Computed values

## D022 Al3Ti(112) with one adsorbed Cl atom per cell, 110 Å² surface cell
DFT (r2SCAN) results
remark: not checked against measurements
fraction of reflected electrons with conserved in-plane wavevector: 0.61
interband reflection fraction for electrons: 0.30

## low-density a-InGaZnO₄ model with ρ = 4.75 g·cm⁻³, H atom (of a hydroxyl; nearest O at 0.992 and 1.80 Å; its O has Ga at 1.92 Å (which has 4 O), In at 2.21 Å (5 O)) at interstitial H (charge -1; as a hydroxyl; nearest metals Ga at 2.5 Å, Zn at 2.7 Å, In at 2.8 Å, In at 3.1 Å and In at 3.1 Å)
HSE06 on r²SCAN geometries results
remark: such values missed their lab check, which had only other elements; a learned potential made the glass; metals trap two of the electrons, and in HSE06 such forms are almost never as stable as charge +1; includes a lasting rearrangement of the glass
²H quadrupolar coupling constant (C_Q): 0.216 MHz
asymmetry η_Q of the quadrupole coupling tensor: 0.09

## gas-phase dissociative electron attachment e⁻ + SiCpCl3 → SiCpCl2 + Cl⁻
r²SCAN-D4//ωB97X-D3(BJ) results
remark: not checked against measurements
thermodynamic energy threshold E_thr at 0 K: 1.06 eV

## amorphous Si3N4 with 4.3 NH2 and 4.3 NH per nm², reaction N-H* + Ru(EtCp)2 → N-Ru(EtCp)* + EtCpH (Ru(EtCp)2 = bis(ethylcyclopentadienyl)ruthenium) at a full inhibitor layer of acetic acid (bound by AcOH + NH2* → C2H3O2* + NH3; 4.3 per nm²), 1.16 nm² cell, gas at 10 Pa
transition-state theory on HSE06-D3(BJ)//r²SCAN+rVV10 results
remark: not checked against measurements; a spectator ligand has slipped on or left its metal; its edge-sharing tetrahedra may be unusually reactive; one patch of a glass that a learned potential made; the slab has a lower form; with estimated vibrations
Arrhenius activation energy of the reaction from the adsorbed state at 250 °C: 3.21 eV
log10 of the rate constant from the adsorbed state in s⁻¹ at 250 °C: -18.0
log10 of the backward rate constant (s⁻¹) at 250 °C: 5.9
log10 of the reaction probability per surface collision at 250 °C: -29.6

## amorphous oxide with a metal composition of In:Ga:Zn = 5:1:6, O atom (bonded to 2 In and 1 Zn at 1.96 to 2.12 Å), defect-free, melt-quenched sample 3
HSE06 on r²SCAN geometries results
remark: such values missed their lab check; a learned potential made the glass
nuclear quadrupole coupling constant C_Q of ¹⁷O: 5.72 MHz

## polar Pca2₁ phase of Hf₀.₅Zr₀.₅O₂ with 6.25 cat.% Ge, (001) film, biaxial strain ε = 0%, one quasi-random cation arrangement in a Hf₁₅Zr₁₅Ge₂O₆₄ cell
DFT-LDA results
remark: not checked against measurements
a-axis length: 5.214 Å
b-axis lattice parameter: 4.977 Å
c-axis length: 5.003 Å

## aqueous [TiO(H₃PO₄)(H₂O)₄]²⁺ ion, octahedral, singlet, ligand bound by 1 phosphoryl O, protonated at phosphoryl O ×3; ligand, in any protonation state: phosphate
B3LYP-D4/C-PCM with 12 explicit outer waters results
mean length of the Ti–O bonds to the ligand's phosphoryl donors: 2.015 Å
mean Ti=O distance: 1.639 Å
mean titanium–oxygen distance for inner-sphere water ligands: 2.204 Å
number of H-bonds donated to outer-shell waters: 10
number of hydrogen bonds donated to the solute by outer-shell water molecules: 3

## paratellurite (tellurium(IV) oxide), Mg atom occupying a Te lattice site (Mg_Te), atoms exchanged with reservoirs of the pure elements
rev-vdW-DF2 with HSE06 band edges results
remark: not checked against measurements
ΔH_f (E_F = E_VBM + E_g/2): -2.98 eV
energetically most favorable charge state, Fermi level halfway between VBM and CBM: -2 e

## am-Al₂O₃ with 7.2 F per nm² of surface, reaction Al* + PMe3(g) → Al(PMe3)* at a top Al atom (originally bonded to 2 O and 2 F), cell area 1.11 nm²
ωB97M-V//r²SCAN+rVV10 results
remark: not checked against measurements; one patch of a glass that a learned potential made; the surface is metastable, as it has a lower form
reaction energy of the ligand's uptake: -1.59 eV

## wurtzite Al₀.₆₇Sc₀.₃₃N co-doped with Be on 8.33% of cation sites and O on 8.33% of anion sites, no applied stress, one SQS realization with cell contents Al₂₈Sc₁₆Be₄N₄₄O₄
r²SCAN+rVV10 results
effective coordination number of Al: 4.0
average bond length l_av of Al: 1.898 Å
effective coordination number of Sc: 4.1
average bond length l_av of Sc: 2.074 Å
effective coordination number of Be: 2.9
average bond length l_av of Be: 1.706 Å

## α-cristobalite SiO₂(101) with a single-silanol density of 4.9 nm⁻², band of the O-H stretch of OH bonded to Si (2 modes per cell) at the reacting site before the step O-H* + Hf(NEtMe)4 → O-Hf(NEtMe)3* + HNEtMe, simulation cell of 1.6 nm²
r²SCAN+rVV10 results
mean bond length ⟨r⟩ of the stretching bonds: 0.964 Å
Cartesian harmonic force constant k coupling the two atoms along their bond: 48.9 eV/Å²

## RhI₂⁻(g) → RhI(g) + I⁻(g)
ωB97M-V//ωB97X-D3(BJ) results
remark: not checked against measurements
E_diss at 0 K: 2.55 eV

## HfO₂/SiO₂ gate stack on Si₀.₇₅Ge₀.₂₅(001) biaxially strained to Si, Si atom (bonded to 2 O at 1.63 to 1.64 Å, 1 Si at 2.36 Å and 1 Ge at 2.45 Å; 4.6 Å from the defect's centre; 0.2 Å into the Si0.75Ge0.25 from the Si0.75Ge0.25/SiO2 interface at the channel's upper face) at interstitial H (charge +1; 0.9 Å into the Si0.75Ge0.25 from the Si0.75Ge0.25/SiO2 interface at the channel's upper face) in a stack
HSE06 ΔSCF results
remark: atoms' shifts narrowly missed their lab check; one small model of the interface; the alloy is an ordered stand-in; the frozen core made Si's shifts 12% too large in test molecules
Si 2p BE shift (reference: mean line position inside defect-free Si₀.₇₅Ge₀.₂₅): 2.23 eV

## homogeneous gas-phase silylation step SnCl₄ + SiHCl₃ → Sn(SiCl₃)Cl₃ + HCl
transition-state theory with Eckart tunneling on CCSD(T)//ωB97X-D3(BJ) results
remark: not checked against measurements; its basis overbinds saddles with such heavy atoms, so the barrier is probably too low
log10 of the high-pressure-limit rate constant (cm³ molecule⁻¹ s⁻¹) at 100 °C: -46.0
log10 of the high-pressure-limit rate constant (cm³ molecule⁻¹ s⁻¹) at 200 °C: -39.4
log10 of the high-pressure-limit rate constant (cm³ molecule⁻¹ s⁻¹) at 300 °C: -35.0
log10 of the high-pressure-limit rate constant (cm³ molecule⁻¹ s⁻¹) at 400 °C: -32.0

## pseudomorphic Ta/Ir(110)
DFT (PBEsol) results
remark: the same calculation in r2SCAN+rVV10 missed its lab check on wetting
incremental formation energy per atom of layer 1 vs. unstrained bulk metal (negative values indicate wetting): -0.97 eV
incremental formation energy per atom of layer 2 vs. unstrained bulk metal: 0.35 eV
incremental formation energy per atom of layer 3 vs. unstrained bulk metal: 0.12 eV
change in surface energy on adding the first monolayer, relative to the bulk metal: -1.50 J m⁻²
monolayer binding energy per adatom, relative to atoms in vacuum, for the first ML (> 0 if bound): 9.90 eV
energy per film atom to move the first monolayer from on top of the substrate to just below its top layer: -0.64 eV

## β-gallium sesquioxide (C2/m), Cu atom occupying a Ga lattice site (Cu_Ga), charge 0, spin 1, on the Ga site with 6 O at a mean 2.00 Å, about Cs symmetry, nucleus: Ga with 4 O at 1.83 to 1.87 Å, 3.28 Å from the atom with the most spin
r²SCAN on HSE06 geometries results
remark: the isotropic part lacks core polarization; in a test radical the isotropic part was over 25% off the all-electron value
isotropic hyperfine parameter a(⁶⁹Ga): -8.10 MHz
⁶⁹Ga anisotropic hyperfine parameter b (A∥ = a + 2b): 0.51 MHz